Computed values

formula  symmetry  functional  remark  enthalpy of mixing ΔH_mix from the Fm3̄m end members Y₆SnSiC₂ and La₆SnSiC₂ [meV/atom]
C₂La₅SiSnY  Immm, orthorhombic  DFT (PBEsol)  doubtful: the cell and its end members may not have kept one structure  14.01
La2Y4SnSiC2  I4/mmm  DFT (PBEsol)  doubtful: the cell and its end members may not have kept one structure  38.41